First-principles data

Formula	Space group	Case	Method	Remark	Surface energy γ [J m⁻²]
Ni6Cu5Al	Immm	(001) surface, 5.3 Å film	HSE	doubtful: it includes the strain energy of another functional's geometry	1.85
antifluorite magnesium silicide(311)	-	17.2 Å film	rSCAN	doubtful: it includes the strain energy of another functional's geometry	1.29
Zn₅ScMg₄(110)	P4/mmm	9.2 Å film	PET-OMat-S (machine-learned potential)	doubtful: the cells may differ in a second way, such as a distortion that only some of them made, so their differences needn't come from the stated change	0.72
AgSrTeF(100)	P4/nmm	4.3 Å film	HISS	doubtful: it includes the strain energy of another functional's geometry	0.45
Cu₄As(110)	I4/m	12.3 Å film	BEEF-vdW	doubtful: it includes the strain energy of another functional's geometry	1.28
Au₄Y₂Mg₃(101̄0)	P3̄m1	16.4 Å film	DFT-LDA	doubtful: it includes the strain energy of another functional's geometry	1.11
Co₂TiSc(110)	P4/mmm	4.2 Å film	GGA-PBEsol	-	1.82
WVGeSi₃(110)	P4mm	4.5 Å film	MACE-MPA-0 (machine-learned potential)	-	1.60
ZrRb₂Cl₄Br₂(101)	I4/m	6.0 Å film	HSE	-	0.05
Au₂YMg(101̄0)	P6₃/mmc	4.0 Å film	r2SCAN+SOC	doubtful: it includes the strain energy of another functional's geometry	1.46
Al₂ZnAu₂(100)	Pmmn	10.7 Å film	GGA-PBEsol	-	1.14
VTi₂O₄(100)	Fdd2	7.1 Å film	GGA-PBEsol	-	1.38
In₄CuPd₂(101̄1)	R3̄m	10.9 Å film	r²SCAN	-	0.75
RhKF₆(112̄0)	R3̄m	7.5 Å film	GGA-PBEsol	-	0.07
Cu₄Y(001)	I4/mmm	8.9 Å film	PET-OMAD-S (machine-learned potential)	-	1.18
TiLi₂N₂(112̄0)	P3̄m1	7.6 Å film	r²SCAN	-	1.86